First-principles data

We ran one-shot HSE06 on r2SCAN+rVV10 orbitals and geometries on a free-standing (001) film of 3 cation layers cut from polar orthorhombic (Pca21) Hf0.5Zr0.5O2 (polar axis c, Hf and Zr in alternate planes, 1×2 cell, with 1 × (O²⁻ added on the positive face and O²⁻ taken off on the negative face) per 53 Å² cell) (remark: this method missed its lab check; it may have no barrier to the lower form; only metastable; the k-mesh can miss a band edge) and found that its ionisation energy (from the bulk band edge, polarization's positive face) is 9.26 eV and its ionisation energy (from the bulk band edge, polarization's negative face) is 8.50 eV.
When a freestanding (001)-oriented ZrO2 thin film 6 cation layers thick, cut from the ferroelectric orthorhombic Pca2_1 phase (polar axis c, 1×2 cell, with 2 × (OH⁻ added on the positive face and H⁺ added on the negative face), doped with 1 N for O and 1 F for O per 53 Å² cell, dopants in the outermost cation layer at the polarization's negative face) is calculated with r2SCAN+rVV10 (remark: not checked against measurements; sensitive to the arrangement of H; the k-mesh can miss a band edge), the ionisation energy (polarization's positive face) is 6.81 eV, the ionisation energy (polarization's negative face) is 6.64 eV, the electron affinity (polarization's positive face) is 2.77 eV, the electron affinity (polarization's negative face) is 2.60 eV and the calculated band gap (counting any surface states) is 4.0 eV.
When a free-standing (001) film of 6 cation layers cut from monoclinic (P21/c) Hf0.5Zr0.5O2 (Hf and Zr in alternate planes, 2×1 cell, bare, doped with 2 In for Hf and 1 O vacancy per 53 Å² cell, dopants in the outermost cation layer at the face with the lower vacuum level before doping) is calculated with r2SCAN+rVV10 (remark: not checked against measurements; the k-mesh can miss a band edge), the ionisation energy (face with the higher vacuum level before doping) is 8.04 eV, the ionisation energy (face with the lower vacuum level before doping) is 7.51 eV, the electron affinity (face with the higher vacuum level before doping) is 4.79 eV, the electron affinity (face with the lower vacuum level before doping) is 4.26 eV and the calculated band gap (counting any surface states) is 3.2 eV.
When the 7-cation-layer free-standing (0001) slab of hexagonal wurtzite GaN (P63mc) (2×2 cell, with 3 × (OH⁻ added on the positive face and H⁺ added on the negative face) per 35 Å² cell) is calculated with one-shot HSE06 on r2SCAN+rVV10 orbitals and geometries (remark: this method missed its lab check; sensitive to the arrangement of H; the k-mesh can miss a band edge), the ionisation energy (from the bulk band edge, polarization's positive face) is 5.74 eV and the ionisation energy (from the bulk band edge, polarization's negative face) is 4.78 eV.
When an unsupported (111) nanosheet comprising 6 cationic layers of m-ZrO2 (P21/c) (bare, doped with 2 Al for Zr and 1 O vacancy per 49 Å² cell, dopants in the middle layers) is calculated with one-shot HSE06 on r2SCAN+rVV10 orbitals and geometries (remark: not checked against measurements; the k-mesh can miss a band edge), the ionisation energy (face with the higher vacuum level) is 7.86 eV, the ionisation energy (face with the lower vacuum level) is 7.46 eV, the electron affinity (face with the higher vacuum level) is 2.68 eV, the electron affinity (face with the lower vacuum level) is 2.28 eV and the calculated band gap (counting any surface states) is 5.2 eV.
We ran r2SCAN+rVV10 on a free-standing (-111) film of 6 cation layers cut from monoclinic (P21/c) ZrO2 (with 2 H2O taken up on each face, doped with 1 Sr for Zr and 1 O vacancy per 44 Å² cell, dopants in the outermost cation layer) (remark: not checked against measurements; includes a lasting rearrangement of the host; sensitive to the arrangement of H; the k-mesh can miss a band edge) and found that its ionisation energy (face near the dopants) is 5.80 eV, its ionisation energy (far face) is 6.64 eV, its electron affinity (face near the dopants) is 1.58 eV, its electron affinity (far face) is 2.42 eV and its calculated band gap (counting any surface states) is 4.2 eV.
We ran one-shot HSE06 on r2SCAN+rVV10 orbitals and geometries on a freestanding (111)-oriented HfO2 thin film 6 cation layers thick, cut from the ferroelectric orthorhombic Pca2_1 phase (polar axis c, with 1 × (OH⁻ added on the positive face and H⁺ added on the negative face), doped with 1 La for Hf and 1 interstitial H per 45 Å² cell, dopants in the middle layers) (remark: not checked against measurements; sensitive to the arrangement of H; the k-mesh can miss a band edge) and found that its ionisation energy (polarization's positive face) is 7.28 eV, its ionisation energy (polarization's negative face) is 6.93 eV, its electron affinity (polarization's positive face) is 1.58 eV, its electron affinity (polarization's negative face) is 1.22 eV and its calculated band gap (counting any surface states) is 5.7 eV.
We ran one-shot HSE06 on r2SCAN+rVV10 orbitals and geometries on a freestanding (100)-oriented ZrO2 thin film 6 cation layers thick, cut from the ferroelectric orthorhombic Pca2_1 phase (polar axis c, 1×2 cell, bare, doped with 1 Ca for Zr and 1 O vacancy per 51 Å² cell, dopants in the second cation layer) (remark: not checked against measurements; the k-mesh can miss a band edge) and found that its ionisation energy (face near the dopants) is 8.88 eV, its ionisation energy (far face) is 8.35 eV, its electron affinity (face near the dopants) is 3.70 eV, its electron affinity (far face) is 3.17 eV and its calculated band gap (counting any surface states) is 5.2 eV.
We ran HSE06 on r2SCAN+rVV10 geometries on a (001) slab in vacuum with 6 cation layers cleaved from bulk θ-Al2O3 (space group C2/m) (indexed on a 11.8 × 2.9 × 5.6 Å cell, bare) (remark: this method missed its lab check; the k-mesh can miss a band edge) and found that its ionisation energy (from the bulk band edge, mean of both faces) is 10.96 eV.
We ran r2SCAN+rVV10 on a free-standing HfO2 slab (parent phase: tetragonal P42/nmc, orientation: (101), cation layers: 6) (indexed on a 3.6 × 3.6 × 5.2 Å cell, with 2 H2O taken up on each face, doped with 1 Ti for Hf per 45 Å² cell, dopants in the second cation layer at the face with the lower vacuum level before doping) (remark: not checked against measurements; the doped film is only metastable; sensitive to the arrangement of H; the k-mesh can miss a band edge) and found that its ionisation energy (face with the higher vacuum level before doping) is 6.93 eV, its ionisation energy (face with the lower vacuum level before doping) is 6.37 eV, its electron affinity (face with the higher vacuum level before doping) is 3.90 eV, its electron affinity (face with the lower vacuum level before doping) is 3.35 eV and its calculated band gap (counting any surface states) is 3.0 eV.
We ran r2SCAN+rVV10 on a free-standing (001) film of 6 cation layers cut from polar orthorhombic (Pca21) ZrO2 (polar axis c, 1×2 cell, with 2 × (OH⁻ added on the positive face and H⁺ added on the negative face), doped with 1 Be for Zr and 1 O vacancy per 53 Å² cell, dopants in the middle layers) (remark: not checked against measurements; sensitive to the arrangement of H; the k-mesh can miss a band edge) and found that its ionisation energy (polarization's positive face) is 6.55 eV, its ionisation energy (polarization's negative face) is 7.19 eV, its electron affinity (polarization's positive face) is 2.64 eV, its electron affinity (polarization's negative face) is 3.28 eV and its calculated band gap (counting any surface states) is 3.9 eV.
When a free-standing ZrO2 slab (parent phase: tetragonal P42/nmc, orientation: (101), cation layers: 6) (indexed on a 3.6 × 3.6 × 5.2 Å cell, with 2 H2O taken up on each face, doped with 2 La for Zr and 1 O vacancy per 45 Å² cell, dopants in the outermost cation layer) is calculated with one-shot HSE06 on r2SCAN+rVV10 orbitals and geometries (remark: not checked against measurements; includes a lasting rearrangement of the host; sensitive to the arrangement of H; the k-mesh can miss a band edge), the ionisation energy (face near the dopants) is 6.73 eV, the ionisation energy (far face) is 7.32 eV, the electron affinity (face near the dopants) is 1.15 eV, the electron affinity (far face) is 1.74 eV and the calculated band gap (counting any surface states) is 5.6 eV.
When a free-standing rutile (P42/mnm) TiO2(110) slab with 4 cation layers (2×1 cell, with 1 × (O replaced by 2 Cl) on each face per 38 Å² cell) is calculated with r2SCAN+rVV10 (remark: the same calculation in HSE06 missed its lab check; the k-mesh can miss a band edge), the ionisation energy (from the bulk band edge, mean of both faces) is 8.12 eV.
We ran one-shot HSE06 on r2SCAN+rVV10 orbitals and geometries on an unsupported (001) nanosheet comprising 6 cationic layers of m-HfO2 (P21/c) (2×1 cell, bare, doped with 1 Ce for Hf per 53 Å² cell, dopants in the second cation layer) (remark: not checked against measurements; the k-mesh can miss a band edge) and found that its ionisation energy (face near the dopants) is 8.15 eV, its ionisation energy (far face) is 8.17 eV, its electron affinity (face near the dopants) is 3.54 eV, its electron affinity (far face) is 3.57 eV and its calculated band gap (counting any surface states) is 4.6 eV.
When the 6-cation-layer free-standing (10-10) slab of hexagonal wurtzite ZnO (P63mc) (2×1 cell, bare, doped with 1 Mg for Zn per 34 Å² cell, dopants in the second cation layer) is calculated with one-shot HSE06 on r2SCAN+rVV10 orbitals and geometries (remark: not checked against measurements; the k-mesh can miss a band edge), the ionisation energy (face near the dopants) is 7.00 eV, the ionisation energy (far face) is 7.00 eV, the electron affinity (face near the dopants) is 4.49 eV, the electron affinity (far face) is 4.49 eV and the calculated band gap (counting any surface states) is 2.5 eV.
When a freestanding (100)-oriented HfO2 thin film 6 cation layers thick, cut from the ferroelectric orthorhombic Pca2_1 phase (polar axis c, 1×2 cell, bare, doped with 2 Dy for Hf and 1 O vacancy per 51 Å² cell, dopants in the second cation layer) is calculated with one-shot HSE06 on r2SCAN+rVV10 orbitals and geometries (remark: not checked against measurements; the k-mesh can miss a band edge; 4f levels left out), the ionisation energy (face near the dopants) is 8.40 eV, the ionisation energy (far face) is 8.44 eV, the electron affinity (face near the dopants) is 2.83 eV, the electron affinity (far face) is 2.88 eV and the calculated band gap (counting any surface states) is 5.6 eV.